DFT results

Compound & Symmetry & System & Method & Cubic forces at classical thermal displacements percent of harmonic & Four phonon percent of heat carrying phonons scattering & Tunnelling percent of conductivity \\
\hline
Fe₂O₅Te & No. 14 & at 300 K & r2SCAN+U & 16 & 4 & 12 \\
CaO₆RuSn & No. 163 & at 600 K & r2SCAN meta-GGA & 23 & 9 & 20 \\